Simulation summary

| Compound | Space group | System | experimental value | Method | Result |
|---|---|---|---|---|---|
| pyrite ferrous disulfide | Pa-3 | under an applied pressure of 15 GPa | FeS2 (pyrite, Pa-3) at ambient pressure: thermal conductivity = 37.9 W/(m K) (273 K) | PBEsol | lowest optical phonon at the zone centre (negative if imaginary) 238.6 cm⁻¹; mean lattice thermal conductivity at 300 K 81.76 W/(m K); mean lattice thermal conductivity at 300 K with a single isotope of each element 90.25 W/(m K) |
| RbNa2H3 | Immm | uniaxial strain ε = +0.75% along [001] | - | HSE06 | lowest optical phonon at the zone centre (negative if imaginary) 72.98 cm⁻¹ |